Computed values

Calculations on electron-impact ion-pair formation from gas-phase CF3CH2CHF2 giving CF3CH2CHF⁺ and F⁻ (parent molecule: 1,1,1,3,3-pentafluoropropane) with r2SCAN-D4//ωB97X-D3(BJ) (remark: not checked against measurements) yield a 0 K thermochemical limit for the reaction of 10.21 eV.

With CCSD(T)//ωB97X-D3(BJ), we obtain for the gas-phase dissociative ionization e⁻ + CF3CF=CH2 → CF3CFCH⁺ (rearranged) + H + 2 e⁻ (parent molecule: 2,3,3,3-tetrafluoropropene) a 0 K thermochemical limit for the reaction of 12.89 eV.

With B2GP-PLYP-D3(BJ)//ωB97X-D3(BJ), we obtain for the gas-phase dissociative ionization e⁻ + SiCl4(NHMe2) → SiCl4 + HNMe2⁺ + 2 e⁻ (remark: not checked against measurements) a 0 K thermochemical limit for the reaction of 8.35 eV.

Calculations on the gas-phase dissociative ionization e⁻ + MoBr(CO) → MoBr⁺ + CO + 2 e⁻ with CCSD(T)//ωB97X-D3(BJ) (remark: not checked against measurements) yield a 0 K thermochemical limit for the reaction of 9.48 eV.

With ωB97M-V//ωB97X-D3(BJ), we obtain for the gas-phase ion-pair formation e⁻ + Mo(Me-amd)2 → Mo(Me-amd)⁺ + Me-amd⁻ + e⁻ (Me-amd: N,N'-dimethylacetamidinato) (remark: not checked against measurements) a 0 K thermochemical limit for the reaction of 8.32 eV.

With PBE0-D3(BJ)//ωB97X-D3(BJ), we obtain for the gas-phase ion-pair formation e⁻ + Ru(chd)(CO)3 → Ru(CO)3⁻ + chd⁺ + e⁻ (chd: 1,3-cyclohexadiene) (remark: not checked against measurements) a 0 K thermochemical limit for the reaction of 8.76 eV.

Calculations on the gas-phase dipolar dissociation e⁻ + CH3OO → O2⁻ + CH3⁺ + e⁻ (parent molecule: methylperoxyl radical) with B2GP-PLYP-D3(BJ)//ωB97X-D3(BJ) (remark: not checked against measurements) yield a 0 K thermochemical limit for the reaction of 10.59 eV.

With CCSD(T)//ωB97X-D3(BJ), we obtain for the electron-induced heterolysis MgH(NH2) → MgH⁺ + NH2⁻ in the gas phase (remark: not checked against measurements) a 0 K thermochemical limit for the reaction of 9.86 eV.

Calculations on the electron-induced heterolysis Pt(CO)2(PF3) → Pt(CO)2⁺ + PF3⁻ in the gas phase with r2SCAN-D4//ωB97X-D3(BJ) (remark: not checked against measurements) yield a 0 K thermochemical limit for the reaction of 10.67 eV.

With CCSD(T)//ωB97X-D3(BJ), we obtain for dissociative electron attachment to gas-phase HfF2(OH)2 yielding F⁻ and HfF(OH)2 (remark: not checked against measurements) a 0 K thermochemical limit for the reaction of 3.60 eV.

Calculations on the gas-phase electron–CuFCl collision process yielding the CuCl⁺ fragment ion, a neutral F atom and 2 free electrons with B2GP-PLYP-D3(BJ)//ωB97X-D3(BJ) (remark: not checked against measurements) yield a 0 K thermochemical limit for the reaction of 12.96 eV.

With CCSD(T)//ωB97X-D3(BJ), we obtain for the gas-phase electron-impact dissociative ionization HfHF2 + e⁻ → H⁺ + HfF2 + 2e⁻ (remark: not checked against measurements; the spin-orbit correction may lower a closed shell slightly too much) a 0 K thermochemical limit for the reaction of 16.40 eV.